Simulation summary

MgAl2O4 spinel, substitutional Br impurity at the O site; r²SCAN with HSE06 band edges (remark: the carriers may be the host's own; a charge may not be stable; such peaks were too low in GaN; this method missed its lab check on levels); emission peak if radiative (electron capture at charge +2): 5.97 eV
GaAl7N8 (Cm), Ce on Al's site, an ordered alloy, on the 4b site with 4 N neighbours at a mean 1.89 Å; r²SCAN with HSE06 band edges (remark: such peaks were too low in GaN; not checked against measurements); emission peak if radiative (hole capture at charge 0): 2.42 eV
cubic ordered In0.75Al0.25As (P-43m, no. 215), substitutional Au impurity at the In site, an ordered alloy; r²SCAN+rVV10 with HSE06 band edges (remark: such peaks were too low in GaN); emission peak if radiative (hole capture at charge -1): 0.52 eV
cubic ordered In0.25Al0.75P (P-43m, no. 215), substitutional Re impurity at the Al site, an ordered alloy; r²SCAN with HSE06 band edges (remark: such peaks were too low in GaN); emission peak if radiative (electron capture at charge +1): 1.28 eV
GaP, substitutional Nb impurity at the Ga site; r²SCAN with HSE06 band edges (remark: such peaks were too low in GaN); emission peak if radiative (electron capture at charge +1): 1.55 eV
zinc-blende ZnSe (F-43m), Ir on Zn's site; r²SCAN with HSE06 band edges (remark: such peaks were too low in GaN); emission peak if radiative (electron capture at charge +1): 1.39 eV
tetragonal ordered AlSb0.5As0.5 (P-4m2, no. 115), substitutional Mo impurity at the Al site, an ordered alloy; r²SCAN+rVV10 with HSE06 band edges (remark: such peaks were too low in GaN); emission peak if radiative (hole capture at charge 0): 0.47 eV
cubic ordered Mg0.125Zn0.875Se (F-43m, no. 216), substitutional Pd impurity at the Zn site, an ordered alloy, on the 4b site with 4 Se neighbours at a mean 2.47 Å; r²SCAN with HSE06 band edges (remark: such peaks were too low in GaN); emission peak if radiative (hole capture at charge -1): 1.27 eV
rocksalt PbSe, W interstitial defect; r²SCAN+rVV10 with HSE06 band edges (remark: a lower state may be missing; such peaks were too low in GaN; this method missed its lab check on levels); emission peak if radiative (hole capture at charge +3): 0.28 eV
HfZrO4 (P21), interstitial Fe, an ordered alloy; r²SCAN with HSE06 band edges (remark: a lower state may be missing; such peaks were too low in GaN); emission peak if radiative (electron capture at charge +3): 2.66 eV
CuAu-I Ga0.5Al0.5As, Pd interstitial defect, an ordered alloy; r²SCAN with HSE06 band edges (remark: a lower state may be missing; such peaks were too low in GaN); emission peak if radiative (electron capture at charge +1): 1.44 eV
zircon-type ZrSiO4, Al interstitial defect; r²SCAN with HSE06 band edges (remark: a lower state may be missing; such peaks were too low in GaN); emission peak if radiative (hole capture at charge +1): 2.26 eV